formula & case & theory & ¹¹⁵In nuclear quadrupole coupling constant [MHz] & Voronoi spin population of the atom [electrons] \\
\hline
bixbyite In₂O₃ & defect pair of an Al dopant on an In site and a Ga dopant on an In site, charge +1, spin 1/2, on the In site with 6 O at a mean 2.18 Å and the In site with 6 O at a mean 2.19 Å, about C1 symmetry, nucleus: In with 6 O at 2.12 to 2.22 Å, 2.22 Å from the atom with the most spin & PBEsol on HSE06 geometries & -101 & -0.006 \\